First-principles data

With r2SCAN, we obtain for polar orthorhombic (Pca21) ZrO₂ with Ti on 18.8% of the cation sites (stress-free, one quasi-random Zr26Ti6O64 cell, single domain, axis 1 the long one and 3 along the polarization as counted from fluorite) (remark: not checked against measurements; functionals disagree widely) a piezoelectric constant e33 of -2.42 C/m².
Calculations on wurtzite Al₀.₆₇Sc₀.₃₃N doped with 8.33% Y on the cation sites ((0001) film at -1% biaxial strain, one quasi-random Al28Sc16Y4N48 cell, single domain) with r2SCAN+rVV10 (remark: not checked against measurements) yield a piezoelectric constant e33 of 2.28 C/m², a piezoelectric constant e31 of -0.73 C/m², a piezoelectric constant e15 of -0.36 C/m² and a piezoelectric constant e31,f of a clamped film of -2.13 C/m².
With PBEsol, we obtain for ZrO₂:Sr (Pca2₁, 6.25% cation-site substitution, 3.12% of O sites vacant for charge balance) ((001) film at -2% biaxial strain, one quasi-random Zr30Sr2O62 cell, single domain, axis 1 the long one and 3 along the polarization as counted from fluorite) (remark: not checked against measurements; functionals disagree widely) a piezoelectric constant e33 of -1.01 C/m².
With HSE06, we obtain for wurtzite Al₀.₈₃Sc₀.₁₇N doped with 2.08% Lu on the cation sites (stress-free, one quasi-random Al39Sc8LuN48 cell, single domain) (remark: not checked against measurements) a piezoelectric constant e33 of 1.97 C/m², a piezoelectric constant e31 of -0.67 C/m², a piezoelectric constant e15 of -0.30 C/m² and a piezoelectric constant e31,f of a clamped film of -1.57 C/m².
With r2SCAN+rVV10, we obtain for wurtzite ZnO with Ca on 25% of the cation sites ((0001) film at -1% biaxial strain, one quasi-random Zn36Ca12O48 cell, single domain) (remark: not checked against measurements) a piezoelectric constant e33 of 1.68 C/m², a piezoelectric constant e31 of -0.68 C/m², a piezoelectric constant e15 of -0.51 C/m² and a piezoelectric constant e31,f of a clamped film of -1.88 C/m².
With LDA, we obtain for wurtzite AlN alloyed with Mg and Hf at 8.33% and 8.33% of the cation sites, respectively ((0001) film at +2% biaxial strain, one quasi-random Al40Mg4Hf4N48 cell, single domain) (remark: not checked against measurements) a piezoelectric constant e33 of 2.67 C/m², a piezoelectric constant e31 of -0.65 C/m², a piezoelectric constant e15 of -0.21 C/m² and a piezoelectric constant e31,f of a clamped film of -2.06 C/m².
With PBEsol, we obtain for wurtzite Al₀.₆₇Sc₀.₃₃N doped with 8.33% In on the cation sites (stress-free, one quasi-random Al28Sc16In4N48 cell, single domain) (remark: not checked against measurements) a piezoelectric constant e33 of 2.45 C/m², a piezoelectric constant e31 of -0.72 C/m², a piezoelectric constant e15 of -0.28 C/m² and a piezoelectric constant e31,f of a clamped film of -2.35 C/m².
Calculations on wurtzite Al0.67Sc0.33N with Zn on 8.33% of the cation sites and O on 8.33% of the anion sites (stress-free, one quasi-random Al28Sc16Zn4N44O4 cell, single domain) with PBEsol (remark: not checked against measurements) yield a piezoelectric constant e33 of 3.13 C/m², a piezoelectric constant e31 of -0.80 C/m², a piezoelectric constant e15 of -0.22 C/m² and a piezoelectric constant e31,f of a clamped film of -3.21 C/m².